tetragonal K2TaSbO6 (P4/mmm) by GGA-PBEsol → mean electron mass 0.23 m_e
monoclinic ordered Ga0.5Al0.5N (Cm) by GGA-PBE → mean electron mass 0.24 m_e